Calculations on AlRh4 (110) (I4/m, no. 87) (12.6-Å-thick slab) with DFT-PBEsol yield a surface energy of 2.9 J/m2.
Calculations on α-Li2O (110) (11.3-Å-thick slab) with MACE-MPA-0 (machine-learned potential) yield a surface energy of 0.9 J/m2.
Calculations on the (101) surface of InGa2Sn (P4/nmm) (12.3 Å film) with DFT-PBEsol yield a surface energy of 0.5 J/m2.
Calculations on Co2TaTi (110) (P4/mmm, no. 123) (4.0-Å-thick slab) with HSEsol (remark: doubtful: it includes the strain energy of another functional's geometry) yield a surface energy of 2.7 J/m2.
Calculations on Ni2CaP4 (100) (Fddd, no. 70) (3.8-Å-thick slab) with SevenNet-0 (machine-learned potential) yield a surface energy of 0.5 J/m2.
With DFT-r2SCAN, we obtain for Nb3ZrC3 (11-20) (R3m, no. 160) (7.9-Å-thick slab) a surface energy of 3.0 J/m2.
With DFT (LDA), we obtain for LaSeCl (100) (Pnma, no. 62) (15.0-Å-thick slab) (remark: doubtful: it includes the strain energy of another functional's geometry) a surface energy of 0.9 J/m2.
With SevenNet-0 (machine-learned potential), we obtain for o-FeLuO3 (001) (10.1-Å-thick slab) a surface energy of 1.3 J/m2.